anti-Ruddlesden–Popper Ca₄As₂O; r2SCAN; optical dielectric constant 6.93; ionic contribution to the dielectric constant 16.3; refractive index n 2.63; double refraction 0.093; normal-incidence reflectivity from ε∞ 0.202; electronic polarizability αe 25.1 Å³ per formula unit
BaMgS₂ (space group Pmmn, orthorhombic), electron carriers; HSE06 + spin-orbit coupling; thermoelectric power at 300 K and a carrier density of 1e+18 cm⁻³ -407 μV/K; thermoelectric power at 300 K and a carrier density of 1e+19 cm⁻³ -216 μV/K; thermoelectric power at 300 K and a carrier density of 1e+20 cm⁻³ -69 μV/K
cubic NiP₂; r2SCAN (remark: without LO-TO splitting); highest optical phonon frequency at Γ 497 cm-1
AgInTeS (space group Cc, monoclinic); r²SCAN+rVV10 and r²SCAN (remark: signs depend on the cell's orientation); piezoelectric coefficient d31 -2.5 pC/N; piezoelectric coefficient d32 2.7 pC/N; piezoelectric coefficient d33 0.8 pC/N; piezoelectric coefficient d35 3.2 pC/N
SrMgNiF6 (space group P-31c); r²SCAN+U (remark: without LO-TO splitting); highest optical phonon frequency at Γ 533 cm-1
Ba₅P₄ (space group Cmce, orthorhombic); r²SCAN + spin-orbit coupling (remark: The undoped crystal's own electrons and holes change the coefficient by 10 μV/K or more up to 10¹⁸ per cm³ at 900 K, and the second set's often at heavier doping and lower temperature too. Those values hang on the gap, and on giving electrons and holes the same relaxation time. r2SCAN usually makes a gap too narrow. HSE06 gives these bands a gap of 1.52 eV); 600 K thermoelectric power (TEP) without doping 483 μV/K; 900 K thermoelectric power (TEP) without doping 298 μV/K
CuMg2O3 (space group C2/m); r2SCAN (remark: without LO-TO splitting); highest optical phonon frequency at Γ 553 cm-1
MgCdS2 (space group Cm); r2SCAN (remark: signs depend on the cell's orientation); r11 Pockels coefficient 2.00 pm/V; r42 Pockels coefficient -1.64 pm/V; r23 Pockels coefficient -1.59 pm/V; r31 Pockels coefficient -0.93 pm/V; r53 Pockels coefficient -0.93 pm/V; r62 Pockels coefficient -0.85 pm/V
CaCTeO₅ (space group Pbca, orthorhombic); r2SCAN; mean vibrational wavenumber of the Ca sublattice 203 cm-1; mean vibrational wavenumber of the C sublattice 1000 cm-1; mean vibrational wavenumber of the Te sublattice 180 cm-1; mean vibrational wavenumber of the O sublattice 473 cm-1
AgHg₂BS₄ (space group Pmn2₁, orthorhombic); r2SCAN; vibrational contribution to the free energy at 50 K 40 meV/atom; vibrational contribution to the free energy at 100 K 33 meV/atom; vibrational contribution to the free energy at 200 K 11 meV/atom; vibrational contribution to the free energy at 298 K -22 meV/atom; vibrational contribution to the free energy at 600 K -161 meV/atom; vibrational contribution to the free energy at 1000 K -403 meV/atom
CaHfV₂O₈ (space group I4̄m2, tetragonal); r2SCAN (remark: signs depend on the cell's orientation); SHG tensor component d31 -2.10 pm/V
BaAu₂GeTe₄ (space group I222, orthorhombic), electron carriers; r²SCAN + spin-orbit coupling (remark: The undoped crystal's own electrons and holes change the coefficient by 10 μV/K or more up to 10¹⁹ per cm³ at 300 K, up to 10²⁰ at 600 K and up to 10²⁰ at 900 K, and the second set's often at heavier doping and lower temperature too. Those values, of which some even have their sign reversed, hang on the overlap, and on giving electrons and holes the same relaxation time. r2SCAN can close a real gap. HSE06 gives these bands a gap of 0.11 eV); thermoelectric power at 900 K and a carrier density of 1e+18 cm⁻³ 5 μV/K; thermoelectric power at 900 K and a carrier density of 1e+19 cm⁻³ -3 μV/K; thermoelectric power at 900 K and a carrier density of 1e+20 cm⁻³ -65 μV/K; thermoelectric power at 900 K and a carrier density of 1e+21 cm⁻³ -64 μV/K
Be₂Si₂As₃P (space group C2, monoclinic), at T = 600 K; r2SCAN; third- to second-order force ratio F3/F2 in percent at classical thermal displacements 21; percentage contribution of four-phonon processes to the scattering of heat-carrying phonons 15; percentage contribution of tunneling to thermal conductivity 0.00
KGaH₄ (space group Pnma, orthorhombic), p-type conduction; HSE06 + spin-orbit coupling; thermoelectric power at 900 K and a carrier density of 1e+18 cm⁻³ 808 μV/K; thermoelectric power at 900 K and a carrier density of 1e+19 cm⁻³ 609 μV/K; thermoelectric power at 900 K and a carrier density of 1e+20 cm⁻³ 412 μV/K; thermoelectric power at 900 K and a carrier density of 1e+21 cm⁻³ 217 μV/K
Ca₂Fe₇O₁₁ (space group C2/m, monoclinic); r²SCAN+U; volume per atom 10.7 Å^3/atom
Ga₄GeSb₂Se (space group I4̄2m, tetragonal); r²SCAN+rVV10; dω_max/dP 5.0 cm-1/GPa; Gruneisen parameter of the highest phonon mode 1.07; lowest mode gamma of vibrations at 50 cm-1 or higher -1.4; bulk modulus of elasticity 58 GPa
NaZnAs (space group P4/nmm); r2SCAN; vibrational contribution to the free energy at 50 K 25 meV/atom; vibrational contribution to the free energy at 100 K 21 meV/atom; vibrational contribution to the free energy at 200 K -1 meV/atom; vibrational contribution to the free energy at 298 K -34 meV/atom; vibrational contribution to the free energy at 600 K -179 meV/atom; vibrational contribution to the free energy at 1000 K -431 meV/atom
Ca₃Ga₃SbSi₂O₁₄ (space group P321, trigonal); r2SCAN; rms thermal displacement of Si atoms parallel to c at 298 K 0.078 Å; Si RMS displacement ⊥ c at 298 K 0.082 Å; rms thermal displacement of O atoms parallel to c at 298 K 0.098 Å; O RMS displacement ⊥ c at 298 K 0.112 Å
Nb₂W₃Mo₂ (space group R3̄m, rhombohedral); PBEsol + spin-orbit coupling; total e–ph coupling constant 0.23; percentage of the electron-phonon coupling constant λ from the three lowest branches 17 %; superconducting critical temperature Tc 0.00 K; anisotropic Tc 0.00 K; phonon-enhanced Sommerfeld coefficient 9.1 mJ/(K² mol of formula units); D(EF) including both spins 0.45 per eV per atom
AgInO(SeO₄) (space group C2/c, monoclinic), p-type conduction; HSE06 + spin-orbit coupling; highest power factor normalised by the relaxation time at 300 K 5.7 ×10¹⁰ W/(m K² s); highest power factor normalised by the relaxation time at 600 K 8.6 ×10¹⁰ W/(m K² s); highest power factor normalised by the relaxation time at 900 K 10 ×10¹⁰ W/(m K² s)
BaV3O8 (space group P21/m), at 300 K; r²SCAN+U; frequency at 50% cumulative lattice thermal conductivity for 100 nm grains 128 cm-1; frequency at 90% cumulative lattice thermal conductivity for 100 nm grains 379 cm-1
delta-Pd₂Al₃; r2SCAN (remark: without LO-TO splitting); highest optical phonon frequency at Γ 343 cm-1
Ag₃TaS₄ (space group Pmn2₁, orthorhombic); r2SCAN; specific heat at constant volume at 298 K 0.291 kJ/(kg K)
CdSnAsP (space group Cc, monoclinic); r²SCAN and r²SCAN+rVV10; highest polar LO phonon frequency 346 cm-1